[hybrid DFT (HSE06)] monoclinic HfO2 [P2_1/c], F–In defect pair (F_O–In_Hf), ground-state structure at each charge state q (remark: not checked against measurements): change in defect formation energy at -1.5% volumetric strain under hydrostatic deformation, charge state -2, Fermi level at the VBM = 163 meV, change in defect formation energy at +1.5% volumetric strain under hydrostatic deformation, charge state -2, Fermi level at the VBM = -133 meV, E_form(ε_biax = -2%) − E_form(ε_biax = 0), (001) plane, q = -2, E_F = E_V = 101 meV, E_form(ε_biax = +2%) − E_form(ε_biax = 0), (001) plane, q = -2, E_F = E_V = -137 meV, ΔE_f (q = -2, E_F = E_VBM) at -1% strain under uniaxial stress along [100] = 37 meV, ΔE_f (q = -2, E_F = E_VBM) at +1% strain under uniaxial stress along [100] = -50 meV
[DFT (r2SCAN)] wurtzite GaN [P63mc], Si on Ga's site next to a vacancy of Ga, net spin 1 μB at charge -1 and 0 μB at charge -2 (remark: such barriers missed their lab check, and real ones can be far lower): classical barrier for electron capture at charge state -1 (configuration-coordinate diagram) = 0.08 eV, Marcus-theory energy barrier to electron capture, initial charge -1 = 0.17 eV, Marcus-theory energy barrier to hole capture, initial charge -2 = 0.54 eV
[DD-PBE0 on HSE06 geometries] 2H-AlN, substitutional Ca on the Al site (Ca_Al), charge 0, spin 1/2, about Cs symmetry, nucleus: N with 3 Al at 1.90 to 1.94 Å and 1 Ca at 2.22 Å, with the most spin: ¹⁴N isotropic hyperfine coupling constant = 22.8 MHz, axial part b of the ¹⁴N hyperfine interaction (A∥ = a_iso + 2b) = 35.5 MHz, ¹⁴N quadrupole coupling constant e²qQ/h = 5.06 MHz, net spin within the atom's Voronoi cell = 0.747 electrons
[PW6B95-D3(BJ)//ωB97X-D3(BJ)] pre-reactive complex for gas-phase ligand exchange between GaH2F and AlH3 to form GaH3 and AlH2F, S = 0 (remark: not checked against measurements): enthalpy relative to the separated reactants at 298 K = -106.6 kJ/mol
[rev-vdW-DF2//r²SCAN+rVV10] (101) surface of α-cristobalite SiO2 with a single-silanol density of 4.9 nm⁻², etch step (*NH)SiF3 + HF(g) + H2O(g) → *NH2 + H2O(g) + SiF4(g) (HF breaking the last Si-N back bond, with H2O as the proton's relay), 1.63 nm² supercell (remark: r2SCAN+rVV10 missed its lab check on barriers; a lower path may exist; the reference surface relaxed to a lower form): transition state energy E_TS referenced to the free reactants = -0.35 eV
[RPBE on rescaled PBEsol geometries] Co [P6_3/mmc], (2-1-10) surface, unreconstructed stepped surface, (10-10) terraces with closely spaced top two planes, PBEsol minimum-energy edge termination with 7-fold coordinated Co as its least coordinated atom (remark: not checked against measurements): work function = 4.21 eV; vs measured: Co (phase not stated): work function 5 eV (typical literature value)
[RPBE on r²SCAN geometries] Au [Fm-3m], W diffusion by exchange with a vacancy, substitutional on the Au site, paired with V_Au (remark: the same calculation in r2SCAN missed its lab check on differences between solutes): diffusion activation energy at the equilibrium vacancy concentration = 1.70 eV, E_a for diffusion at constant c_v = 1.41 eV
[harmonic transition-state theory on optB88-vdW//rev-vdW-DF2] reaction Hf(N(CH3)2)3(Cp)* → Hf(CH3NCH2)(N(CH3)2)2(Cp)* + H* on Si-terminated HfSi(210) (axes b < c < a) (remark: the same calculation in rev-vdW-DF2 missed its lab check on barriers; DFT didn't follow the whole path): log10 of the rate constant of the forward reaction in s⁻¹ at 200 °C = 3.6, log10 of the rate constant of the forward reaction in s⁻¹ at 300 °C = 5.1, log10 of the rate constant of the forward reaction in s⁻¹ at 400 °C = 6.1, log10 k_b (s⁻¹ per site, unit coverages) at 300 °C = 3.1, log10 γ at 300 °C, γ = reaction probability per gas-surface collision = -0.8
[r²SCAN+rVV10//rev-vdW-DF2] Cu(dmap) adsorbed on Al-terminated θ-CuAl2(001) precovered with 10.9 O per nm², 1.83 nm² cell, dmap: 1-dimethylamino-2-propoxide (remark: the same calculation in rev-vdW-DF2 missed its lab check on clean surfaces; the surface itself rearranges; the layer rearranges into a lower form than its reference; the clean surface's cell may differ in width; it binds differently on the clean surface): ΔΔE_ads vs. clean surface (positive = weaker binding) = 0.14 eV
[DFT (r2SCAN)] Be-substituted polar orthorhombic HfO2 with Be on 3.12% of cation sites and 1.56% of the O sites vacant to compensate it, (111) film, -2% biaxial strain, Hf31BeO63 SQS cell, single domain, axis 1 = long axis, axis 3 ∥ P (fluorite reference) (remark: not checked against measurements): C11 = 410 GPa, C22 = 408 GPa, C33 = 385 GPa, C23 = 137 GPa, C13 = 131 GPa, C12 = 171 GPa
[DD-r²SCAN] diamond cubic Si [Fd-3m], Al on Si's site next to Pt on Si's site, in its lowest form at each charge: relaxation volume in charge state +1 with the Fermi level at the valence band maximum = 3.5 Å^3, defect relaxation volume in charge state +1 at E_F = E_CBM = 0.8 Å^3, rate of change of the formation energy with equibiaxial tensile strain in (001), charge +1, Fermi level at the top of the valence band = -27 meV/%, rate of change of the formation energy with uniaxial-stress tensile strain along [110], q = +1, Fermi energy at the valence band edge, lowest value over orientations = -21 meV/%, upper limit over orientations of the formation energy vs. tensile strain slope, uniaxial stress along [110], charge +1, Fermi energy at the valence band edge = -4 meV/%
[hybrid DFT (HSE06)] periclase (MgO), B–Ti defect pair (B_Mg–Ti_Mg), charge +1, spin 1, about C1 symmetry, nucleus: Ti with 6 O at 2.08 to 2.25 Å, part of the defect and with the most spin (remark: not checked against measurements): nuclear quadrupole coupling constant C_Q of ⁴⁷Ti = -22.0 MHz, η_EFG = 0.13
[r²SCAN on r²SCAN+rVV10 geometries] hydroxylated monoclinic ZrO2(-111), with 4.5 bridging OH per nm², surface O atom (bonded to H and Zr, and to Hf of the adsorbate; 0.2 Å above the adsorbate-free surface's top heavy atom) beside intact adsorbed Hf(NMe2)4, coverage 0.75 per nm² (remark: a bond of the surface opens): atoms-in-molecules (AIM) charge on O in the ground state = -1.31 e, Bader charge of O with the core hole (hole charge included) = -0.83 e
[r²SCAN+rVV10] monoclinic (P21/c) ZrO2 with Nd on 6.25% of the cation sites and compensating vacancies on 1.56% of the O sites, clamped to the polar phase's (111) plane at 0% biaxial strain, in its own lowest orientation, one quasi-random Zr30Nd2O63 cell (remark: not checked against measurements): energy relative to the polar orthorhombic Pca2_1 film = 59.8 meV per formula unit
[DFT (r2SCAN)] bixbyite In2O3 [Ia-3], Ga–Si defect pair (Ga_In–Si_In), charge +1, C1 symmetry, local vibrational mode: the 3rd highest of 4 found about its light atoms: mode kinetic energy fraction on the defect Si = 0.44, highest single-atom kinetic energy fraction of the mode among 3 O neighbors at 1.70 Å from the defect Si atom = 0.17, proportion of the vibrational mode's kinetic energy carried by an O neighbour 1.70 Å away from the Si of the defect (2nd greatest share of 3 such neighbours) = 0.15, mode kinetic energy fraction on O at 1.70 Å from the defect Si atom (3rd highest value among 3 such neighbors) = 0.11, angle of the mode eigenvector to a ⟨110⟩ axis at the defect's silicon atom = 20 °
[harmonic transition-state theory on optB88-vdW//rev-vdW-DF2] reaction Ru(Me-amd)2(CO)2* → Ru(Me-amd)2(CO)* + CO* on Ru(10-15) precovered with 5.9 CO per nm², 1.69 nm² cell, Me-amd: N,N'-dimethylacetamidinate (remark: the same calculation in rev-vdW-DF2 missed its lab check on clean surfaces' barriers; the saddle has no imaginary mode on a rigid slab; any barrier to entering the layer is left out; may be too fast, as any rise to the separated fragments isn't counted): decadic logarithm of the reactive sticking coefficient at 300 °C in the absence of blocking by the layer = 0.0